Calculated properties

[HISS] 3C-SiC (F-43m), interstitial N, net spin 1 μB at charge 0 and 0 μB at charge -1 (remark: this method missed its lab check): (-/0) charge transition level above the VBM = 2.65 eV, (-/0) charge transition level below the CBM = 0.10 eV
[G₀W₀@r2SCAN + r2SCAN relaxation energies] zircon-type ZrSiO4, interstitial Ag (remark: a lower state may be missing; less sure for a partly filled d or f shell; the carriers may be the host's own; an unsure finite-size correction; the host's gap may be too narrow; not converged with the cell's size; not checked against measurements): (2+/3+) charge transition level above the VBM = 0.41 eV
[DD-r2SCAN] InGaZnO4 (P2/m), Mg on Zn's site next to a vacancy of In, with its cations ordered, on the In site with 6 O neighbours at a mean 2.19 Å, net spin 2 μB at charge -1 and 1 μB at charge -2 (remark: the same atoms are lower as another defect): (2-/-) charge transition level above the VBM = 2.00 eV, (2-/-) charge transition level below the CBM = 2.08 eV
[DD-r2SCAN] sapphire (Al2O3), Bi on the Al site, net spin moment: 1 μB for charge -1, 0 μB for charge -2: (2-/-) charge transition level above the VBM = 8.40 eV, (2-/-) charge transition level below the CBM = 1.74 eV